First-principles data

## zinc tungsten oxide (ZnWO₄), thin (001)-oriented layer, roughly 7 Å in thickness, outermost O sites occupied by Se
PBE results
ionisation energy: 4.7 eV

## tetragonal ZrCo₂Si₂ (I4/mmm)
rev-vdW-DF2 results
remark: doubtful: it includes the strain energy of another functional's geometry
formation energy per atom: -0.8 eV atom⁻¹

## tetragonal WGeSi (I4mm), (100) surface plane, 8.1 Å thick film
LDA results
D(E) averaged from about 0.2 eV below to about 0.2 eV above E_F: 0.547 states/eV per atom

## rhombohedral Mg₃CaO₈ (R-3), neutral Mg monovacancy, cell size N_atoms = 24
LDA results
calculated maximum gap around the Fermi energy: 3.283 eV
calculated gap between the highest occupied and lowest unoccupied levels: 0.000 eV